[DFT (r2SCAN)] amorphous indium gallium zinc oxide with an atomic ratio of In:Ga:Zn = 3:2:1, O atom (bonded to 2 In and 1 Zn at 1.88 to 2.06 Å), melt-quench model no. 7, without defects (remark: such values missed their lab check; a learned potential made the glass): electric quadrupole coupling constant C_Q of the O-17 nucleus = 4.46 MHz, electric field gradient asymmetry parameter = 0.39
[HSE06 on r2SCAN geometries] amorphous In-Zn oxide (In:Zn = 1:5), O atom (bonded to 1 In and 3 Zn; 2.95 Å from the defect) at an O vacancy (charge +2; the missing O was bonded to 2 In and 2 Zn; nearest metals In at 2.2 Å, Zn at 2.2 Å, In at 2.4 Å, Zn at 2.5 Å and Zn at 3.2 Å) (remark: such values missed their lab check; a learned potential made the glass; the structure isn't a minimum in HSE06): electric quadrupole coupling constant C_Q of the O-17 nucleus = -1.92 MHz
[DFT (r2SCAN)] amorphous In-Zn mixed oxide with a molar In-to-Zn ratio of 5:1, O atom (bonded to 4 In at 2.15 to 2.34 Å), melt-quench model no. 4, without defects (remark: such values missed their lab check; a learned potential made the glass): electric quadrupole coupling constant C_Q of the O-17 nucleus = 1.89 MHz, electric field gradient asymmetry parameter = 0.40
[DFT (r2SCAN)] amorphous In-Ga-Zn oxide (In:Ga:Zn = 2:1:3), O atom (bonded to 1 In, 1 Ga and 2 Zn at 1.90 to 2.20 Å), defect-free, quenched sample 6 (remark: such values missed their lab check; a learned potential made the glass): electric quadrupole coupling constant C_Q of the O-17 nucleus = 2.40 MHz, electric field gradient asymmetry parameter = 0.70
[DFT (r2SCAN)] amorphous indium gallium zinc oxide with an atomic ratio of In:Ga:Zn = 1:3:2, O atom (bonded to 1 In and 3 Ga; 3.11 Å from the defect) at interstitial H (charge -1; as H on metal; nearest metals Ga at 1.6 Å, Zn at 1.8 Å, Ga at 3.1 Å, In at 3.2 Å and Ga at 3.3 Å) (remark: such values missed their lab check; a learned potential made the glass; usually not the lowest form at this charge; the sign means little, as η is near 1): electric quadrupole coupling constant C_Q of the O-17 nucleus = 3.30 MHz, electric field gradient asymmetry parameter = 0.90
[LAK on r2SCAN geometries] amorphous indium gallium zinc oxide with an atomic ratio of In:Ga:Zn = 3:1:2, O atom (bonded to 1 In, 1 Ga and 1 Zn; 3.32 Å from the defect) at interstitial H (charge -1; as a hydroxyl; nearest metals Ga at 2.3 Å, Zn at 2.5 Å, In at 2.6 Å, In at 2.8 Å and Zn at 2.8 Å) (remark: such values missed their lab check; a learned potential made the glass; it may ionize in a larger cell; metals trap two of the electrons, and in HSE06 such forms are almost never as stable as charge +1): electric quadrupole coupling constant C_Q of the O-17 nucleus = 3.76 MHz
[HSE06 on r2SCAN geometries] amorphous In-Zn mixed oxide with a molar In-to-Zn ratio of 2:1, O atom (bonded to 1 In and 2 Zn at 1.90 to 2.13 Å), melt-quench model no. 3, without defects (remark: such values missed their lab check; a learned potential made the glass): electric quadrupole coupling constant C_Q of the O-17 nucleus = 4.47 MHz
[LAK on r2SCAN geometries] amorphous Ga-Zn mixed oxide with a molar Ga-to-Zn ratio of 1:1, O atom (bonded to 2 Ga and 1 Zn; 2.51 Å from the defect) at interstitial H (charge -1; as a hydroxyl; nearest metals Ga at 2.5 Å, Zn at 2.6 Å, Zn at 2.7 Å, Ga at 2.7 Å and Ga at 3.6 Å) (remark: such values missed their lab check; a learned potential made the glass; metals trap two of the electrons; includes a lasting rearrangement of the glass): electric quadrupole coupling constant C_Q of the O-17 nucleus = 4.56 MHz